Simulation summary

Crystal, Space group, Method, Mean distance d_avg of the 6 nearest atoms from the S site [Å]
PbSn4S5, C2/m, DFT (r2SCAN), 2.922